Simulation summary

| formula | space group | functional | remark | result |
|---|---|---|---|---|
| Mg3NF3 | Pm-3m | G0W0 with the Bethe-Salpeter equation (from r2SCAN) | - | calculated G0W0+BSE optical gap 6.44 eV; energy of the lowest-lying direct excitonic state at the G₀W₀+BSE level 6.44 eV; calculated exciton binding energy included in the optical gap 0.67 eV |
| Zn3Al2SeS5 | R3 | G0W0 with the Wannier-Mott model (from r2SCAN) | with the binding by the Wannier-Mott model | calculated G0W0+BSE optical gap 3.84 eV; energy of the lowest-lying direct excitonic state at the G₀W₀+BSE level 3.87 eV |